At the r2SCAN meta-GGA level, an In atom (neighbours O at 2.13, 2.13, 2.18, 2.21 and 2.21 Å; H at 2.44 Å; nearest metal Zn at 3.13 Å; 1.96 Å from the defect) at an O vacancy holding one H (charge 0; as H on metal; the missing O was bonded to 3 In and 1 Ga; nearest metals Ga at 1.7 Å, In at 2.0 Å, In at 2.3 Å, In at 2.5 Å and Ga at 3.4 Å) in amorphous InGaZnO4 (remark: not checked against measurements; a learned potential made the glass; this method's Ga and In couplings were 30 to 70% too small in two measured radicals; the isotropic part lacks core polarization; this form is never the stable one in HSE06) shows an isotropic hyperfine parameter a for In-115 of 293 MHz, a smallest-magnitude principal value of the ¹¹⁵In hyperfine tensor of 287 MHz, a principal hyperfine parameter A_ii of ¹¹⁵In (second largest in magnitude) of 288 MHz and a principal ¹¹⁵In hyperfine coupling constant of greatest magnitude of 304 MHz.
According to rev-vdW-DF2, an ordered monolayer of the amine C6H7N (R-NH2 → RNH2*, R = phenyl) on bare W(110) (4.04 molecules per nm², 2 per cell) (remark: this kind of calculation missed its lab check; such tilts were far too large) has an average cant angle of the tails, measured from the surface normal of 61.5 °.
According to B2GP-PLYP-D3(BJ)//ωB97X-D3(BJ), the dipolar dissociation (DD) channel e⁻ + SiH3(OCH2CF3) → [OCH2CF3]⁻ + [SiH3]⁺ + e⁻ (gas phase) (remark: not checked against measurements) has a thermochemical reaction threshold ΔE(0 K) of 10.29 eV.
According to LC-ωPBE-D3(BJ)/SMD//B3LYP-D4, the aqueous cleavage of the Si-C bond of SiF-CH2 at a corner of the cage Si4(CH2)6, whose other corners bear H (a cluster model of SiC) by F⁻ (3 further explicit waters, etchant at 1 mol/L, associative path) (remark: this method missed its lab check) has a complexation free energy at 25 °C (reactant complex minus separated reactants) of 37.2 kJ mol⁻¹, a ΔG‡(TS1) vs. separated reactants (Si–F formation, 25 °C) of 107.2 kJ mol⁻¹, a G(adduct intermediate) − G(separated reactants) at 25 °C of 103.7 kJ mol⁻¹, a relative Gibbs energy of TS2 at 25 °C (Si-C cleavage and 2 H transfers, separated reactants = 0) of 187.0 kJ mol⁻¹ and a Gibbs energy ΔG of the post-reactive complex relative to the reactants at infinite separation (25 °C) of -10.0 kJ mol⁻¹.
According to HSE06 + Boltzmann transport with a constant mean free path, hexagonal Pd2As (r2SCAN-optimized geometry) (remark: the same calculation in r2SCAN missed its lab check) has an ordinary R_H at 295 K (H ∥ a, low-field limit, negative if electron-like) of 0.125 ×10⁻¹⁰ m³/C, an ordinary Hall resistivity per unit field ρ_H/B at 295 K for weak B along c (negative for electron-like conduction) of 0.335 ×10⁻¹⁰ m³/C and an orientationally averaged weak-field ordinary Hall coefficient at 295 K of 0.195 ×10⁻¹⁰ m³/C.
At the DD-PBE0 on HSE06 geometries level, a Ga vacancy defect paired with As-site N (Vac_Ga–N_As) in zinc-blende GaAs (charge -2, spin 1/2, about C1 symmetry, nucleus: Ga with 4 As at 2.44 to 2.47 Å, 2.44 Å from the atom with the most spin) (remark: the isotropic part lacks core polarization) shows an isotropic hyperfine parameter a(⁶⁹Ga) of -25.0 MHz and an anisotropic part (A∥ − a_iso)/2 of the ⁶⁹Ga hyperfine interaction of 2.10 MHz.
At the r²SCAN+rVV10 level, wurtzite GaN with Sc on 41.7% of the cation sites (stress-free, one quasi-random Ga28Sc20N48 cell, single domain) (remark: not checked against measurements) shows a piezoelectric stress coefficient e33 of 1.99 C m⁻², a piezoelectric stress coefficient e31 of -0.58 C m⁻², a piezoelectric stress coefficient e15 of -0.24 C m⁻² and an e31,f of -1.86 C m⁻².
At the HSE06 hybrid DFT level, an O vacancy defect paired with O-site F (Vac_O–F_O) in monoclinic HfO2 (charge -2, spin 1/2, on the O site with 4 Hf at a mean 2.20 Å and the O site with 3 Hf at a mean 2.08 Å, about C1 symmetry, nucleus: Hf with 6 O at 2.06 to 2.32 Å, with the most spin) (remark: hardly checked against measurements for such a metal; the orbital term is left out, and may be large; the isotropic part lacks core polarization) shows an isotropic hyperfine coupling constant of ¹⁷⁷Hf of 1.31 MHz and a ¹⁷⁷Hf dipolar HFC A_dip (A∥ = A_iso + 2A_dip) of 6.64 MHz.
At the scalar-relativistic Hartree-Fock level, the Na–Ir pair (neutral atoms, isolated) (lowest-energy state found, zero impact parameter, as a function of c.m. collision energy) (remark: not checked against measurements; lacks spin-orbit coupling, which matters here) shows a closest-approach distance at 1 eV of 2.102 angstrom, a closest-approach distance at 3 eV of 1.869 angstrom, a closest-approach distance at 10 eV of 1.560 angstrom, a closest-approach distance at 30 eV of 1.275 angstrom and a closest-approach distance at 100 eV of 1.002 angstrom.
According to r²SCAN+rVV10, TiCl4 adsorbed on θ-TaN(0001), with a full layer of NH in the places of the next N (coverage 1.12 per nm², intact) (remark: an idealized termination) has a net QTAIM charge of the adsorbate of -0.48 e, a work function shift upon adsorption of 2.02 eV and an absolute net spin population of the adsorbate from Hirshfeld analysis of 0.53 μB.
According to r²SCAN with HSE06 band edges, Ni at an interstitial site (Ni_i) in 3C-SiC (remark: a lower state may be missing; a further charge may be stable; a charge may not be stable) has a most positive stable charge state of 2 e.
At the r2SCAN meta-GGA level, C on B's site in BN (F-43m) (neutral, 1 unpaired electron) shows a d_C–N (3 nearest N) of 1.46 angstrom, a C–N bond-stretching stiffness for each of the 3 N atoms closest to C of 16.7 eV/Å², a C–N distance (4th nearest N atom) of 2.05 angstrom and a C–N stretching force constant for the 4th nearest N atom of 6.1 eV/Å².
According to dielectric-dependent range-separated hybrid r²SCAN, Ni on W's site in free-standing monolayer 2H-WSe2 has a stable charge state at midgap Fermi level of 0.00 e, a maximum stable charge state of 1 e and a q_min (stable charge states) of -2 e.
According to r²SCAN+rVV10, polar orthorhombic (Pca21) ZrO2 with Ga on 6.25% of the cation sites and compensating vacancies on 1.56% of the O sites ((001) film at -2% biaxial strain, one quasi-random Zr30Ga2O63 cell) has a Z*(Ga), mean of 3.54 e, a Z*(Zr), mean of 5.34 e and a Z*(O), mean of -2.66 e.
At the r2SCAN meta-GGA level, chlorine at the coincidence-site-lattice interface between copper (111) and tantalum-terminated rock-salt TaN(111) (substituting on the most compressed Cu site, one solute atom per 0.72 nm², matched at 13:9 surface cells, rotated by 13.9°, TaN strained by -2.3% and -2.3%) (remark: not checked against measurements; an idealized interface, with no sites tried inside the TaN; the partner has distorted) shows a ΔE_seg (bulk Cu substitutional reference, negative = exothermic segregation) of -0.48 eV.
According to RPBE//rev-vdW-DF2, CCHCHCHCCHC on Ru(10-11) (remark: the same calculation in rev-vdW-DF2 missed its lab check) has an energy of formation from CH4(g) and H2(g) of 7.89 eV.